Simulation summary

| crystal | space group | system | method | remark | formation energy [eV] |
|---|---|---|---|---|---|
| GaIn5Se3S3 | P1 | In_i^{0} center, vs. pure elements, 36 atoms/cell | vdW-DF3-opt2 | doubtful: it includes the strain energy of another functional's geometry | 1.38 |
| LaH2Cl | - | v_H^{0} center (6-fold site) in a sheet, vs. pure elements, 72 atoms/cell | PBEsol | - | 1.12 |
| TiS₂I₂ | C2/m, No. 12 | neutral Ti antisite on the I site, 30-site supercell, all Δμ = 0 relative to the elemental phases | vdW-DF-cx | doubtful: it includes the strain energy of another functional's geometry | 2.51 |
| BiK3As6Se12 | P-3 | v_As^{0} center, vs. pure elements, 44 atoms/cell | r2SCAN | - | 1.57 |
| hexagonal LuH3 | - | v_H^{0} center (next to 9 H and 3 Lu), hydrogen-rich, 24 atoms/cell | PBEsol | - | 1.19 |
| Cu5Ni2Co | Pm | v_Ni^{0} center (next to 1 Co, 7 Cu and 4 Ni), vs. pure elements, 32 atoms/cell | HSE06 | doubtful: it includes the strain energy of another functional's geometry | 1.23 |
| AuPt3 | Pmmm | v_Pt^{0} center (next to 2 Au and 10 Pt), platinum-rich, 32 atoms/cell | HSE06 | doubtful: it includes the strain energy of another functional's geometry | 0.87 |
| Zr2Se3Te | - | v_Zr^{0} center (next to 5 Se and 1 Te) in a sheet, vs. pure elements, 24 atoms/cell | LDA | doubtful: it includes the strain energy of another functional's geometry | 5.54 |
| TaVB3 | Cmcm | neutral B-on-V antisite, 50-atom cell, from the pure elements | PBEsol | - | 4.73 |
| Co4RhTi | F-43m | Rh_Ti^{0} center, vs. pure elements, 24 atoms/cell | r2SCAN | doubtful | 1.07 |
| Te2Se | R3m | Se_Te^{0} center (3-fold site), tellurium-rich, 48 atoms/cell | rVV10 | - | -0.25 |
| In2Zn3Ba2 | C2/m | v_Zn^{0} center (6-fold site), vs. pure elements, 28 atoms/cell | HSE06 | doubtful: it includes the strain energy of another functional's geometry | 0.50 |